r2SCAN gives AgIn5Se8 (space group No. 111) a G of 15 GPa and a Young's modulus E of 37 GPa.
r2SCAN predicts that CuPdSr (space group No. 74) has a G of 28 GPa and a Young's modulus E of 75 GPa.
r2SCAN+U predicts that monoclinic perovskite BiMnO3 (space group No. 15) has a G of 58 GPa and a Young's modulus E of 148 GPa.
r2SCAN predicts that natrotantite (Na2O11Ta4) has a G of 57.9 GPa and a Young's modulus E of 156 GPa.
r2SCAN predicts that Ti2ON2 (space group P1) has a G of 115 GPa and a Young's modulus E of 295 GPa.
r2SCAN+rVV10 gives GePb3S4 (space group No. 139) a G of 35 GPa and a Young's modulus E of 88 GPa.
r2SCAN predicts that NbNi2B2 (space group C2/m) has a G of 127 GPa and a Young's modulus E of 323 GPa.
r2SCAN gives CrGdO3 (space group No. 62) a G of 102 GPa and a Young's modulus E of 261 GPa.
Experimentally, Mg2GeO4 (spinel, Fd-3m) has a shear modulus of 110 GPa (single crystal, 298 K). r2SCAN gives Mg2GeO4 (space group Imma) a G of 100 GPa and a Young's modulus E of 248 GPa.
r2SCAN gives SrAg4Ge2 (space group Cmmm) a G of 30 GPa and a Young's modulus E of 79 GPa.
PBEsol predicts that Mo5Nb6Pt (space group No. 71) has a G of 97 GPa and a Young's modulus E of 255 GPa.
r2SCAN gives Nd2PdRu3 (space group No. 166) a G of 43 GPa and a Young's modulus E of 119 GPa.
r2SCAN gives Ba2SiSe4 (space group P21/m) a G of 15 GPa and a Young's modulus E of 38 GPa.
r2SCAN+rVV10 predicts that LaVO4 (space group I41/a) has a G of 49 GPa and a Young's modulus E of 132 GPa.
r2SCAN predicts that InPb4Te5 (space group No. 139) has a G of 23 GPa and a Young's modulus E of 59 GPa.
r2SCAN predicts that Ba8PPt3 (space group No. 166) has a G of 6 GPa and a Young's modulus E of 15 GPa.